DFT results

- TiPt2S2Se4 [P-3m1], I substituting for Se (site 1 of 2), 1 in 16: r2SCAN+D3(BJ) substitution energy E_sub 0.72 eV
- double perovskite Sr2AlTaO6, In_Al center, 1/4 substitution: r2SCAN meta-GGA (remark: doubtful: two programs disagree under PBEsol) substitution energy E_sub 5.07 eV
- Sc1 Ti3 [P63/mmc, no. 194], Hf_Sc center, 1/6 substitution: OFR2 (remark: doubtful: it includes the strain energy of another functional's geometry) substitution energy E_sub -0.24 eV
- Ba1 Br2 F8 [I-4, no. 82], Cl_F center (site 2 of 4), 1/32 substitution: DFT-LDA (remark: doubtful: it includes the strain energy of another functional's geometry) substitution energy E_sub 1.96 eV